r2SCAN run on tetragonal MnAl2SnN4 (space group I-4) finished: maximum on-site magnetic moment = 3.88 μ_B, saturation magnetic polarisation Js = 0.00 T, ferromagnetic stabilization energy relative to the lowest competing magnetic order = -24 meV per magnetic atom